wurtzite ZnSe (+2% biaxial strain in the (0001) plane, other dimensions held) was studied in GLLB-SC, where its calculated E_g (direct) equals 1.960 eV. When unstrained ZnSe (wurtzite, P63mc) is measured, the band gap is 2.8 eV (300 K, direct). Within AM05, Na2MoCl3Br3 (space group R3m) is found to have a total magnetic moment per atom of 0.22 μ_B/atom.